Calculated properties

a free-standing wurtzite (P6_3mc) ZnO(11-20) slab with 10 cation layers (2 H2O adsorbed on each surface per 29 Å² cell) was studied in PBEsol on r²SCAN+rVV10 geometries (remark: the same calculation in r2SCAN+rVV10 missed its lab check), where its surface formation energy (mean of both faces, relative to the crystal and free H2O at 0 K) equals -0.34 J/m² and its adsorption energy per H2O relative to the bare film (negative if favorable) equals -1.257 eV.

F on O's site in a stack of amorphous ZrO2 between TiN(001) electrodes (2.0 Å from the electrode's outer plane at interface 1, at a site bonded to 1 Ti + 3 Zr, 8.6×10¹³ per cm²) was studied in r²SCAN (remark: one site in one model; includes another atom's leaving its site; includes a wider rearrangement of the stack; not checked against measurements), where its E_form (E_F = electrode Fermi level, μ referenced to molecular F2 and O2) equals -0.63 eV.

the splitting of surface-bound SiCl4 into adsorbed SiCl3 and one chlorine adatom on the silicon-terminated (112) face of tetragonal MoSi2 precovered with 12.1 oxygen atoms per square nanometer (slab area 1.24 × 10⁻¹⁴ cm² per cell) was studied in harmonic transition-state theory on optB88-vdW//rev-vdW-DF2 (remark: the same calculation in rev-vdW-DF2 missed its lab check on clean surfaces' barriers; the layer has a lower arrangement that the search missed; the surface itself rearranges; may include a further rebuilding of the surface), where its log10 of the unblocked reaction probability per gas-surface encounter at 300 °C (no blocking by the layer) equals -8.7.

Within RPBE ΔSCF on r²SCAN+rVV10 geometries, a C atom (bonded to N and 2 C, and to Ru of the surface; C-N 1.38 Å, C-C 1.42 to 1.46 Å, C-surface Ru 2.19 Å) of intact adsorbed benzotriazole on bare Ru(0001) (coverage 0.99 per nm²) (remark: not checked against measurements) is found to have a core-level C 1s binding-energy shift (relative to C bonded to N and 2 C in gaseous benzotriazole, 1.38, 1.40 and 1.41 Å from its heavy neighbours, after adding the adsorbate-free surface's work function) of -0.83 eV.

The reaction O-H* + AlMe2(OiPr) → O-AlMe(OiPr)* + CH4 (first ligand exchange) on (010)-oriented β-Ga2O3 with a hydroxylated surface, 5.8 terminal and 5.8 bridge-bonded OH per nm² (slab model with a 1.37 nm² lateral cell) was studied in HSE06-D3(BJ)//r²SCAN+rVV10 (remark: not checked against measurements), where its ΔE_ads before reaction (negative if bound) equals -2.16 eV, its net reaction energy including product desorption, from separated reactants to separated products equals -3.61 eV, its reaction energy at the most stable site found, from separated reactants to separated products equals -3.80 eV, its energy of the adsorbed products relative to the separated reactants, before desorption equals -3.73 eV and its ΔE_des of the gaseous product equals 0.12 eV.

Sc-doped wurtzite GaN with Sc on 50% of cation sites ((0001) film, ε_xx = ε_yy = -2%, single SQS cell (Ga24Sc24N48)) was studied in r²SCAN (remark: not checked against measurements), where its longitudinal bulk acoustic wave velocity along the c axis, open circuit equals 7.03 km/s.

Al-terminated Al3Ta(110) with one Ta atom 4.0 Å below the surface replaced by Mo was studied in rev-vdW-DF2, where its h_Mo above the clean-surface top atomic plane equals -3.99 Å, its Δr(Mo) relative to the lattice site equals 0.02 Å, its distance from the molybdenum atom to its nearest aluminum neighbor equals 2.68 Å, its net charge on molybdenum (Bader partitioning) equals -1.45 e and its maximum displacement of the host atoms equals 0.03 Å.

subsurface phosphorus occupying an interstitial position in W(110) (1.8 P/nm², most stable site at a depth of 2.15–4.3 Å) was studied in rev-vdW-DF2 (remark: this method missed its lab check on pure metals), where its ΔE_abs for PH3(g) → P(abs) + 3/2 H2(g) (negative if exothermic) equals 5.76 eV and its energy with respect to surface-adsorbed P equals 8.40 eV.

Within r²SCAN+rVV10 with HSE06 band edges, a Si atom occupying a Se lattice site (Si_Se) in α-As2Se3 (2-fold As-coordinated 4e site, d_avg = 2.43 Å, growth conditions minimizing the formation energy, μ_Si = -1.05 eV and μ_Se = -0.23 eV with the elemental references set to zero) (remark: not checked against measurements) is found to have a defect formation energy at the valence band maximum (q = +2) of 1.33 eV, a defect formation energy at the valence band maximum (q = +1) of 2.05 eV, a defect formation energy at the valence band maximum (q = 0) of 2.83 eV, a defect formation energy at the valence band maximum (q = -1) of 3.93 eV, a defect formation energy at the valence band maximum (q = -2) of 5.09 eV and a formation energy for E_F in the middle of the band gap of 2.83 eV.

tetragonal (P42/nmc) Hf0.5Zr0.5O2 with Nb on 12.5% of the cation sites and N on 6.25% of the anion sites (stress-free, one quasi-random Hf14Zr14Nb4O60N4 cell) was studied in HSE06 on r²SCAN+rVV10 geometries (remark: not checked against measurements), where its calculated band gap E_g (counting any defect levels) equals 4.40 eV.

an O vacancy near the interface of amorphous Al2O3 on amorphous In3GaZn2O8 (5.2 Å into the amorphous Al2O3 from interface 2, at a site bonded to 3 Al) was studied in TASK (remark: one site in one model; shallow levels aren't counted; the defect moves or rebonds away from this site; a lower structure may be missing), where its lowest-formation-energy charge state across the whole amorphous In3GaZn2O8 band gap equals 2 e.

Within optB88-vdW//rev-vdW-DF2, CH3C(CH)NC(CH3)(O)NC(CH2)CH2(a) → CH3C(CH)NC(CH3)O(a) + CH2C(CH2)N(a) on the copper (111) surface (remark: the same calculation in rev-vdW-DF2 missed its lab check) is found to have a reaction barrier measured from the adsorbed reactant of 0.32 eV.